Calculated properties

Task: estimate the PET-OMat-S (machine-learned potential) result for Ag8P [I4/mmm].
Answer: lowest zone-center optical phonon frequency (negative if imaginary) 65.99 cm⁻¹

Q: What does MACE-MPA-0 (machine-learned potential) give for a P-on-N substitution (next to 2 Fe) in Ca2FeN2 [C2/m] (1 in 12) (remark: not the ground state)?
A: The substitution energy is 0.50 eV.

Q: What does r2SCAN give for a (001)-oriented surface of ordered Ta0.5Nb0.5C [I41/amd] (11.1 Å film)?
A: The electronic DOS in a window of about ±0.2 eV centered on the Fermi energy is 0.338 states/eV per atom.

Task: estimate the PBEsol+U result for the (001) surface of NaCuF3 [Pnma] (5.4 Å film) (remark: doubtful: it includes the strain energy of another functional's geometry).
Answer: E_surf 0.34 J/m2

Q: What does PBEsol give for the neutral Au vacancy in Nb3Au [Pm-3n] (32-atom cell) (remark: doubtful: the average over energy may be far from the value at the Fermi level itself, and can even change the other way)?
A: The electronic DOS in a window of about ±0.4 eV centered on the Fermi energy is 1.161 states/eV per atom.

Task: estimate the r²SCAN+SOC result for the neutral Hf vacancy (next to 1 C and 5 N) in Hf5CN4 [I4/mmm] (50-atom cell, from the pure elements) (remark: doubtful: it includes the strain energy of another functional's geometry).
Answer: E_f 2.43 eV

Task: estimate the BEEF-vdW result for a (001)-oriented surface of AgS2 [Pa-3] (12.2 Å film).
Answer: electronic DOS in a window of about ±0.2 eV centered on the Fermi energy 0.534 states/eV per atom

Q: What does r²SCAN+D3(BJ) give for YBiO4 [P2/c]?
A: The calculated lowest direct band-gap energy E_dir is 1.270 eV.

Task: estimate the HSEsol result for the (010) surface of Pb5SSe2Te2 [C2/m] (8.8 Å film).
Answer: calculated E_gap 1.55 eV

Task: estimate the HSE06 result for a Cl-on-N substitution in LaRh2B2N [I4/mmm] (1 in 5).
Answer: substitution energy 1.91 eV

Task: estimate the HSE03+SOC result for a (100)-oriented surface of Y2Pt2Bi [P4/mbm] (7.9 Å film).
Answer: calculated E_gap 0.00 eV

Task: estimate the PBEsol result for a Se-on-Te substitution in Pd6SnTe2 [P31m] (1 in 12).
Answer: unit cell dimension a 7.411 Å, lattice parameter c 3.240 Å, doped-site bond distance d_avg, averaged over the 11 nearest neighbours 2.828 Å and per-atom volume change ΔV/V_0 -0.663 %

Q: What does PBEsol give for RuNi2Al3 [P4/mmm]?
A: The bulk modulus B is 185 GPa.

Task: estimate the TM result for CuAg3Sn2S4Se2 [P1] (remark: doubtful: it includes the strain energy of another functional's geometry).
Answer: enthalpy of formation -0.20 eV/atom

Task: estimate the HISS+SOC result for the (110) surface of Ta3Cr [P4/mmm] (4.5 Å film).
Answer: WF 4.73 eV

Q: What does r2SCAN give for a Cd-on-Pd substitution (next to 4 Hf and 8 Pd) in ScHfPd6 [P4/mmm] (1 in 24) (remark: doubtful: the average over energy may be far from the value at the Fermi level itself, and can even change the other way)?
A: The electronic DOS in a window of about ±0.4 eV centered on the Fermi energy is 0.154 states/eV per atom.

Task: estimate the PBEsol result for a Cd-on-Mg substitution in ordered Mg0.5Zn0.5Ag [Fm-3m] (1 in 8).
Answer: electronic DOS in a window of about ±0.4 eV centered on the Fermi energy 0.271 states/eV per atom

Q: What does vdW-DF3-opt1 give for a Ge-on-Si substitution in Ta5AlSi2 [I4/mcm] (6.25% Ge)?
A: The electronic DOS in a window of about ±0.4 eV centered on the Fermi energy is 0.295 states/eV per atom.

Q: What does PET-OMAD-S (machine-learned potential) give for Pt3CuAl6 [P3m1]?
A: The lowest zone-center optical phonon frequency (negative if imaginary) is 64.27 cm⁻¹.

Task: estimate the r2SCAN result for ordered Hf1.5Zr0.5O [C2/m].
Answer: bulk modulus B 178 GPa

Q: What does rev-vdW-DF2 give for TiMoSe2Te2 [C2/m]?
A: The enthalpy of formation is -0.58 eV/atom.

Q: What does AM05 give for the neutral In vacancy (site 3 of 5) in ordered InP0.5As0.5 [Pmm2] (32-atom cell)?
A: The highest spin magnetic moment among all atomic sites is 0.457 μB.

Task: estimate the HSE06 result for a (010)-oriented surface of ErSeO3Cl [Pnma] (10.4 Å film).
Answer: highest spin magnetic moment among all atomic sites 2.957 μB

Task: estimate the LAK result for Li3Ba2NbN4 [C2/c] (remark: doubtful).
Answer: conduction-band effective mass 1.04 m_e

Q: What does MEAM (force field) give for the (101) surface of Zr5Ag [P4/mmm] (9.2 Å film)?
A: The E_surf is 2.12 J/m2.

Q: What does PBEsol give for a (100)-oriented surface of RuIr2Cu2Al4 [I-4m2] (8.1 Å film)?
A: The electronic DOS in a window of about ±0.2 eV centered on the Fermi energy is 0.674 states/eV per atom.

Q: What does PBEsol give for a Zn-on-Al substitution (5-fold site) in YAg2Al2 [Cmme] (1 in 12)?
A: The substitution energy is 0.43 eV.

Q: What does r2SCAN give for a neutral As-on-Mg antisite (12-fold site) in MgPd4As2 [P1] (28-atom cell, from the pure elements)?
A: The E_f is 1.32 eV.

Task: estimate the optB88-vdW result for the (110) surface of W3GeSi5 [I4mm] (4.6 Å film) (remark: doubtful: it includes the strain energy of another functional's geometry).
Answer: E_surf 2.11 J/m2

Task: estimate the optB88-vdW result for a Sn-on-Zn substitution in Mg6ZnAl [C2/m] (1 in 4).
Answer: electronic DOS in a window of about ±0.4 eV centered on the Fermi energy 0.380 states/eV per atom

Q: What does BLYP give for MoPt3 [I4/mmm]?
A: The electronic DOS in a window of about ±0.2 eV centered on the Fermi energy is 0.781 states/eV per atom and the Fermi-surface average of v_F is 4.332 10⁵ m/s.

Task: estimate the LC-ωPBE result for Mg8N4HF3 [R-3m].
Answer: calculated E_gap 8.52 eV